Simulation summary

AM05 run on Sr-Zr-Pt compound SrZrPt4 [#216] finished: mean density of states in a window of roughly ±0.2 eV centred on EF = 0.478 states/eV per atom